First-principles data

Q: What does ωB97M-V//ωB97X-D3(BJ) give for the product complex of the gas-phase silylation Pt(CH3)3Cp + SiH4 → Pt(SiH3)(CH3)3 + CpH (total electron spin 0) (remark: not checked against measurements)?
A: The relative enthalpy at 298 K (vs. separated reactants) is -16.6 kJ mol⁻¹.

Task: estimate the PW6B95-D3(BJ)//ωB97X-D3(BJ) result for the reactant complex of the gas-phase reaction HfCp2Cl2 + SiH(OSiH3)3 → Hf(Si(OSiH3)3)Cp2Cl + HCl (singlet; second reactant: a molecular model of a hydride; surface modeled: silica) (remark: not checked against measurements).
Answer: relative enthalpy at 298 K (vs. separated reactants) -33.8 kJ mol⁻¹

Task: estimate the PBE0-D3(BJ)//ωB97X-D3(BJ) result for the pre-reaction complex of the gas-phase silylation AlF3 + SiHCl3 → Al(SiCl3)F2 + HF (total electron spin 0) (remark: not checked against measurements).
Answer: relative enthalpy at 298 K (vs. separated reactants) -48.6 kJ mol⁻¹

Task: estimate the r²SCAN-D4//ωB97X-D3(BJ) result for an intermediate of the gas-phase oxidative addition Ni(CO)3 + SiH4 → NiH(SiH3)(CO)3 (singlet, with both the old and the new bonds) (remark: not checked against measurements).
Answer: relative enthalpy at 298 K (vs. separated reactants) -45.7 kJ mol⁻¹

Task: estimate the ωB97M-V//ωB97X-D3(BJ) result for the product complex of the gas-phase abstraction TiF4 + SiH3 → TiF3 + SiH3F (doublet) (remark: not checked against measurements).
Answer: relative enthalpy at 298 K (vs. separated reactants) -137.6 kJ mol⁻¹

Q: What does r²SCAN-D4//ωB97X-D3(BJ) give for the entrance-channel complex for gas-phase MoOCl4 + Si(OH)2(OSiH3)2 → MoO(OSi(OH)(OSiH3)2)Cl3 + HCl (singlet; second reactant: a molecular model of a geminal silanol; surface modeled: silica) (remark: not checked against measurements)?
A: The relative enthalpy at 298 K (vs. separated reactants) is -62.8 kJ mol⁻¹.

Q: What does r²SCAN-D4//ωB97X-D3(BJ) give for the exit-channel complex of the gas-phase AlH(CH3)2 + Zn(C2H5)2 → Al(C2H5)(CH3)2 + ZnH(C2H5) ligand exchange (total electron spin 0) (remark: not checked against measurements)?
A: The relative enthalpy at 298 K (vs. separated reactants) is -97.5 kJ mol⁻¹.

Q: What does PW6B95-D3(BJ)//ωB97X-D3(BJ) give for the reactant complex of the gas-phase reaction MoF6 + cyclo[NHSiH2NHSiH2] → Mo(cyclo[NSiH2NHSiH2])F5 + HF (singlet; second reactant: a molecular model of a silazane ring of two Si; surface modeled: silicon nitride) (remark: not checked against measurements; a structure keeps a stray imaginary mode)?
A: The relative enthalpy at 298 K (vs. separated reactants) is -39.4 kJ mol⁻¹.